Calculated properties

We ran rev-vdW-DF2//r2SCAN+rVV10 on the reaction O-H* + ZrCl4 → O-ZrCl3* + HCl (first ligand exchange) on Si(100)-(2×1), with one OH and one H on each dimer, and every OH on the same side of the row (1.18 nm² cell) (remark: not checked against measurements) and found that its E(pre-reaction complex) − E(surface) − E(gas-phase reactant) is -1.13 eV, its net energy change from isolated reactants to isolated products is -0.48 eV, its reaction energy from isolated reactants to adsorbed products (before desorption) is -0.65 eV and its energy cost of releasing the product molecule from the surface into the gas phase is 0.17 eV.